{"compound": "orthorhombic samarium monoaluminate", "method": "PBE0", "remark": "4f levels left out", "calculated direct gap E_g^dir [eV]": 7.11, "calculated electronic band gap E_g with SOC included [eV]": 7.07}